DFT results

Task: estimate the r2SCAN result for DyCr2Si2C [P4/mmm].
Answer: bulk elastic modulus 157 GPa

Task: estimate the r2SCAN result for perovskite TmVO3.
Answer: volumetric mass density 8.17 g cm⁻³ and energy above the lowest-energy combination of other phases -27 meV per atom